SiO2-covered Si(111), O atom (bonded to 2 Si at 1.61 to 1.64 Å with an angle of 151°; 4.1 Å from the defect's centre; 0.9 Å into the amorphous SiO2 from the interface) at a Si dangling bond (backed by three Si, a centre of the Pb family) (charge +1; 1.2 Å into the Si from the interface) in a stack | HSE (remark: one small model of the interface) | oxygen partial atomic charge (IAO scheme, ground state): -0.90 e
HfO2/SiO2 on Si(001) (model 2), O atom (bonded to 1 Si at 1.64 Å and 2 Hf at 2.23 to 2.28 Å; 0.7 Å into the amorphous HfO2 from the SiO2/HfO2 interface nearest the channel's lower face) in a stack | HSE (remark: one small model of the interface) | oxygen partial atomic charge (IAO scheme, ground state): -0.89 e